Task: estimate the r2SCAN result for a neutral zinc vacancy (VZn) in Zn2RhLa6 (P-62m, No. 189) (27-atom supercell).
Answer: mean outward shift of the defect site's first shell of neighbours 0.040 Å and largest shift of a host atom 0.327 Å

Task: estimate the AM05 result for neutral antimony on the iron site (SbFe) in skutterudite Fe4BaSb12 (34-atom supercell).
Answer: density of states within about 0.4 eV of the Fermi level 0.432 states/eV per atom, net spin moment of the cell 0.004 μB and largest spin moment on one atom 0.002 μB

Q: What does PBEsol give for an iron-for-zinc substitution (FeZn) (site 1 of 3) in alpha-Zn3BPO7 (site fraction 1/12)?
A: The net spin moment of the cell is 4 μB and the largest spin moment on one atom is 3.391 μB.

Task: estimate the HSE06 result for Pb substituting for In (site 2 of 2) in In2GaP3 (R3) (1 in 16).
Answer: substitution energy 2.04 eV

Q: What does PBEsol give for PbSn2HgTe4 (Pmmm)?
A: The density of states within about 0.4 eV of the Fermi level is 0.310 states/eV per atom.

Task: estimate the PBEsol result for the (010) face of orthorhombic NiMnGe (slab thickness = 5.4 Å).
Answer: density of states within about 0.2 eV of the Fermi level 0.648 states/eV per atom, spin polarisation near the Fermi level -27.95 % and largest spin moment on one atom 3.636 μB

Task: estimate the PBEsol result for Sn2CoFeCu (Pmma, No. 51).
Answer: volume 15.0 Å³ per atom

Q: What does PBEsol give for the (11-20) surface of LaPtAs (P-6m2) (10.8 Å film)?
A: The work function is 3.75 eV.